Calculated properties

Sr$_4$CaZn (P4/mmm)
functional: HSEsol
calculated energy band gap: 0.0 eV

KP$_3$O$_8$ (C2/m)
functional: r2SCAN
m$_h$* (harmonic average over directions): 2.124 m_e
median of the energy distribution of optical transitions: 14.21 eV